First-principles data

An In atom (neighbours O at 2.07, 2.09, 2.18, 2.23 and 2.59 Å; H at 1.83 Å; nearest metal Ga at 3.11 Å; 1.83 Å from the defect) at interstitial H (charge -1; as H on metal; nearest metals In at 1.8 Å, Zn at 2.0 Å, In at 2.2 Å, In at 2.7 Å and Zn at 2.8 Å) in glassy InGaZnO4 was studied in HSE06 ΔSCF on r²SCAN geometries (remark: not checked against measurements; a learned potential made the glass; usually not the lowest form at this charge; without the cell's charged background, about 0.2 eV higher per unit of positive charge), where its In 3d chemical shift in binding energy, referenced to the average of all In sites in the defect-free film equals -0.53 eV.
Within r²SCAN+rVV10, the reaction O-H* + SiMe3Cl → O-SiMe3* + HCl (SiMe3Cl = chlorotrimethylsilane) on SiOCH model surface of methylated a-SiO2 (2.8 Si-CH3/nm², 1.4 OH/nm²) (supercell area of 1.45 nm²) (remark: this method missed its lab check on barriers; one patch of a glass that a learned potential made; the slab may have a lower form) is found to have a ΔE‡ (from the adsorbed state) of 1.38 eV and a transition-state energy relative to the separated reactants of 0.77 eV.